Simulation summary

c-silicon, substitutional beryllium dopant, charge -1, spin 1/2, about C3v symmetry, nucleus: Si with 3 Si at 2.36 Å and 1 Be at 2.37 Å, with the most spin
functional: PBEsol on HSE06 geometries
remark: probably depends on the cell's size; the isotropic part lacks core polarization
A_iso(²⁹Si): -69.1 MHz
A_dip(²⁹Si) (A∥ = A_iso + 2A_dip): -15.9 MHz